Simulation summary

We ran vdW-DF-cx on a (11-20)-oriented TiNbMo2N4 surface (P-6m2, No. 187) (slab thickness = 7.1 Å) (remark: doubtful: it includes the strain energy of another functional's geometry) and found that its surface energy per unit area is 3.2 J/m^2.
When a neutral Zr interstitial in TlCuZrSe3 (Cmcm) (36-atom cell) is calculated with DFT-r2SCAN, the largest displacement of a host atom is 0.441 Å.
We ran DFT-PBEsol on a (100)-oriented KCdAs surface (P4/nmm, No. 129) (slab thickness = 9.0 Å) and found that its conduction band minimum below the vacuum level is 2.9 eV.
When Te_Br in Pb2As3O6Br (P2_1/m, No. 11) (1 in every 4 substituted) is calculated with DFT-HSE06, the substitution energy is 2.5 eV.